DFT (r2SCAN) gives an In atom (bonded to 6 O; 3.59 Å from the defect) at an O vacancy with one H 3.8 Å away (charge -1; as H on metal; the missing O was bonded to 1 Ga and 2 Zn; the metals nearest to the vacant site are In at 1.6 Å, In at 1.8 Å, Zn at 1.9 Å, Zn at 3.5 Å and In at 3.6 Å) in amorphous 5:1:3 indium-gallium-zinc oxide (remark: not checked against measurements; a learned potential made the glass; it may ionize in a larger cell; metals trap two of the electrons, and in HSE06 such forms are almost never as stable as charge +1; without the cell's charged background, about 0.2 eV higher per unit of positive charge; with the core hole its sign may differ) an initial-state indium 1s core-electron binding energy minus its mean value in the film without defects of 0.05 eV and an initial-state indium 1s core-electron binding energy minus that of the same atom without the defect of -0.02 eV.

LC-ωPBE + transition-state theory with a kT/h prefactor predicts that a Ge dangling bond (backed by two Ge and one O) near the interface of GeO2 on Ge(001) (0.9 Å into the Ge from interface 1, total charge 0, reaction: Ge• + HF → Ge-F + H) (remark: one path at one site in one model; a route with other bond changes is lower; the path isn't fully converged; more than one step, with one saddle converged; not checked against measurements) has a log10(k_forward [s⁻¹]), ZPE included, at 125 °C of -5.4 and a log10(k_forward [s⁻¹]), ZPE included, at 400 °C of 2.3.

harmonic transition-state theory on RPBE//rev-vdW-DF2 predicts that the reaction Rh(hfac)(CO)2* → Rh(hfac)(CO)* + CO* on Rh(111) precovered with 11.4 Al per nm² (1.57 nm² cell, hfac: hexafluoroacetylacetonate) (remark: the surface itself rearranges; it may split as it lands; the layer has a lower arrangement that the search missed; the search may have missed a lower arrangement of the layer; may be too fast, as any rise to the separated fragments isn't counted) has a log10 of the forward rate coefficient in s⁻¹ at 200 °C of 6.6, a log10 of the forward rate coefficient in s⁻¹ at 300 °C of 7.6 and a log10 of the forward rate coefficient in s⁻¹ at 400 °C of 8.4.

RPBE on rescaled r²SCAN geometries predicts that the V_Si–S complex in zirconium disilicide (space group Cmcm, No. 63) (lowest in energy of the symmetry-distinct Si sites, S coordination: 8 Si + 4 Zr) (remark: not checked against measurements; includes the vacancy's move to another kind of site) has an interstitial S–vacancy binding energy without zero-point correction (positive = attractive) of 3.53 eV and a trapping energy of interstitial sulfur at the vacancy (positive if trapping is favourable, including r2SCAN zero-point energy) of 3.53 eV.

RPBE//rev-vdW-DF2 gives the reaction Ni(tmeda)Cl2* + Al(C2H5)3* → Ni(tmeda)Cl* + Al(C2H5)3Cl* on Al-terminated NiAl(100) (tmeda: tetramethylethylenediamine) (remark: this method puts whole depositions too far uphill) a surface reaction energy ΔE, each adsorbate in its own cell of -0.48 eV.

r²SCAN-D4//ωB97X-D3(BJ) predicts that the gas-phase dipolar dissociation e⁻ + Co(CO)(NO)(thf) → Co(CO)(NO)⁻ + THF⁺ + e⁻ (thf: tetrahydrofuran) (remark: not checked against measurements) has a thermodynamic threshold (T = 0 K) of 8.58 eV.

rev-vdW-DF2//r²SCAN+rVV10 gives the etch step (*Si)3CF + H(g) → (*Si)2CHF + *Si• (H• breaking the C-Si back bond, from the C side) on F-terminated 4H-SiC(000-1) (one F per surface C atom) (0.98 nm² supercell) (remark: not checked against measurements; on the hexagonally stacked one of this polytype's two terraces) an initial-state adsorption energy Ead (negative for binding) of -0.04 eV, a ΔE_rxn from isolated reactants to product of -0.17 eV and an energy of reaction from isolated reactants to product at the most favorable site sampled of -0.53 eV.

r²SCAN-D4//ωB97X-D3(BJ) predicts that IrCl3 + N2H4 → Ir(NH2NH)Cl2 + HCl (gas-phase protonolysis) (remark: the same calculation in ωB97M-V missed its lab check on activation energies; strong spin-orbit coupling is left out) has an enthalpy change from the isolated reactants to the transition state of step 1 of 2 on the S = 1 surface at 298 K of -66.2 kJ mol⁻¹.